DFT results

* LiSn2SbTe4 (P2/m, monoclinic): r2SCAN+rVV10 mean Bader charge on lithium atoms 0.90 e, mean Bader charge on tin atoms 0.71 e, mean Bader charge on antimony atoms 0.56 e, mean Bader charge on tellurium atoms -0.72 e
* Mn4InGeC2 (P-6m2): r²SCAN mean Bader charge on manganese atoms 0.87 e, mean Bader charge on indium atoms -0.20 e, mean Bader charge on germanium atoms -0.45 e, mean Bader charge on carbon atoms -1.41 e
* SrCaNiF6 (P-31c): r2SCAN+U mean Bader charge on strontium atoms 1.75 e, mean Bader charge on calcium atoms 1.67 e, mean Bader charge on nickel atoms 1.48 e, mean Bader charge on fluorine atoms -0.82 e
* Rb2CdGeCl6 (Fm-3m, cubic): r2SCAN+rVV10 mean Bader charge on rubidium atoms 0.89 e, mean Bader charge on cadmium atoms 1.21 e, mean Bader charge on germanium atoms 1.22 e, mean Bader charge on chlorine atoms -0.70 e
* La2ON (P-3m1): r²SCAN mean Bader charge on lanthanum atoms 1.61 e, mean Bader charge on oxygen atoms -1.44 e, mean Bader charge on nitrogen atoms -1.78 e
* CaNb4Se8 (C2/m, monoclinic): r²SCAN mean Bader charge on calcium atoms 1.51 e, mean Bader charge on niobium atoms 1.50 e, mean Bader charge on selenium atoms -0.94 e
* Zn7Al2 (P-31m, trigonal): r²SCAN mean Bader charge on zinc atoms -0.16 e, mean Bader charge on aluminum atoms 0.57 e
* Pt3In2Ga2 (C2/m, monoclinic): r²SCAN mean Bader charge on platinum atoms -0.99 e, mean Bader charge on indium atoms 0.76 e, mean Bader charge on gallium atoms 0.73 e
* Sr7GeN6 (Pbcn): r²SCAN mean Bader charge on strontium atoms 1.39 e, mean Bader charge on germanium atoms 1.76 e, mean Bader charge on nitrogen atoms -1.91 e
* LaSnSe (I4/mmm): r2SCAN+rVV10 mean Bader charge on lanthanum atoms 1.71 e, mean Bader charge on tin atoms -0.44 e, mean Bader charge on selenium atoms -1.26 e
* Sc5GaAl2 (I4/mcm): r²SCAN mean Bader charge on scandium atoms 1.27 e, mean Bader charge on gallium atoms -2.29 e, mean Bader charge on aluminum atoms -1.92 e
* V2RhIr (Cmmm, orthorhombic): r²SCAN mean Bader charge on vanadium atoms 1.14 e, mean Bader charge on rhodium atoms -0.94 e, mean Bader charge on iridium atoms -1.33 e